| Crystal | Symmetry | System | Theory | VBM depth below vacuum [eV] |
|---|---|---|---|---|
| Cs2FI | R-3m | (11-20) surface, 7.2 Å film | HSE06@PBE | 5.6 |